Calculations on Al5P3As2 in #160 (uniaxially strained by +1% along [0001]) with DFT (PBE) yield an avg. transverse strain ε_T of -0.196 %.
With DFT (PBE), we obtain for SnCSi6 in #111 (uniaxially strained by +0.75% along [001]) an avg. transverse strain ε_T of -0.207 %.